Computed values

[r²SCAN] ZrSeTe [I2_12_12_1], uniaxial strain ∥ [010]: +1%: optical transition energy (median) = 3.833 eV
[MS2] BaLaAlS4 [P21/m] (remark: doubtful: it includes the strain energy of another functional's geometry): ΔE_f = -2.01 eV/atom
[DFT-LDA] TiMoS3Se [R3m]: average volume per atom = 17.8 Å³ per atom
[HSE] CaMnF6 [P312]: computed band gap = 5.40 eV